Within r2SCAN+rVV10, one potassium atom on free-standing graphene with a six-atom hole (one ring) whose 6 rim atoms are replaced by nitrogen (at its adsorption site) is found to have a net atomic charge of K from Bader analysis of 0.88 e, a site-projected moment of K (Hirshfeld scheme) of 0.00 μB, a N↑ − N↓ of 0 μB and a shortest potassium–nitrogen distance of 2.84 Å.
Within r2SCAN+rVV10, individual K atom on a free-standing 1H-WS₂ monolayer in which O occupies one S site of the upper S plane (relaxed adsorption geometry, approach from above) is found to have a net atomic charge of K from Bader analysis of 0.92 e, a shortest potassium–oxygen distance of 2.49 Å and a shortest potassium–tungsten distance of 3.81 Å.
one K atom on free-standing monolayer GaSe with one Se vacancy in the upper face (where it lands from above) was studied in r2SCAN+rVV10, where its net atomic charge of K from Bader analysis equals 0.88 e, its site-projected moment of K (Hirshfeld scheme) equals 0.01 μB, its N↑ − N↓ equals 1 μB, its shortest potassium–selenium distance equals 3.35 Å and its shortest potassium–gallium distance equals 3.54 Å.
Within r²SCAN, an extra K atom in amorphous SiOCN with 11% H (charge +1, mean over cells) (remark: the glass is a bond-switching model) is found to have a Bader net charge q_B of K at the initial site of the migration path of 0.91 e, a total magnetic moment in the initial state of migration of 0 μB, a K nearest-neighbor distance before migration of 2.68 Å and a distortion energy of the amorphous matrix in the initial state of migration of 0.24 eV.
Within r²SCAN, an K atom inserted into amorphous TaN (largest-void insertion with ionic relaxation, mean of the per-site values) (remark: a learned potential made the glass) is found to have a q_Bader(K) at the lowest-barrier saddle point of 0.64 e, a K Bader volume in the transition state for the lowest-barrier migration hop of 13.4 Å³, a local magnetic moment of K at the transition state of the lowest-barrier jump of 0.0 μB and a minimum K–neighbour separation at the saddle point of the most facile hop of 2.32 Å.
Within r²SCAN, an extra K atom in porous organosilicate glass (SiCOH) with two methyl groups to three Si (charge 0, mean over cells' lowest sites) (remark: the glass is a bond-switching model; charge or spin leaves the guest in some cells) is found to have a net atomic charge of K from Bader analysis of 0.42 e and a N↑ − N↓ of 1 μB.